DFT results

1. Au₂ZnSiH₈ [P3m1]: r2SCAN+D3(BJ) density 5.084 g/cm³, mean distance to the nearest neighbour 1.622 Å, lattice constant a 4.270 Å, lattice constant c 10.25 Å, mean distance from the Au site to its first shell of neighbours 2.083 Å